iron iodide (FeI2), two-dimensional crystal by rev-vdW-DF2 => work function 5.14 eV
cobalt telluride (CoTe2), two-dimensional crystal, bilayer, parallel stacking, Te over Te by MS2 => work function 5.23 eV
FeBr2, sheet, two layers, parallel, Br over Br by LDA => work function 5.26 eV
TaS2, sheet, two layers, turned 180°, S over Ta by LDA => work function 6.19 eV
VS2, sheet, two layers, turned 180°, S over S by LDA (remark: doubtful) => work function 6.28 eV
C, two-dimensional crystal, untwisted bilayer, C facing a hollow of the other layer by HSE06 (remark: doubtful) => work function 4.33 eV
GaCBr, two-dimensional crystal, two monolayers in the same orientation, bromine above carbon by PBE+D3(BJ) => work function 5.49 eV
niobium sulfide (NbS2), two-dimensional crystal, bilayer, 180° twist, S on top of Nb by PBE+D3(BJ) => work function 6.08 eV